DFT results

Within PET-OMAD-S (machine-learned potential), Li$_{3}$YSc$_{2}$S$_{3}$Te$_{3}$ (No. 157) ((10$\bar{1}$0)-plane biaxial strain: -1.6%) is found to have a volume of 24 Å³ per atom.
Zr$_{4}$FePd (No. 123) was studied in PBEsol, where its volume equals 18 Å³ per atom.
HfVWSi$_{6}$ (No. 42) was studied in r2SCAN, where its volume equals 14 Å³ per atom.
Within PET-OMAD-S (machine-learned potential), Li2AlGaSe4 (I-4) is found to have a volume of 23 Å³ per atom.